First-principles data

| Crystal | Space group | Functional | Mean electron mass [m_e] |
|---|---|---|---|
| κ-alumina | - | r2SCAN meta-GGA | 0.40 |
| In2AlCrTe6 | C2/c | r2SCAN+rVV10 | 1.60 |
| C2H4CuN8O2 | P-1 | r2SCAN+rVV10 | 5.40 |
| tetragonal strontium hafnate | - | r2SCAN meta-GGA | 0.64 |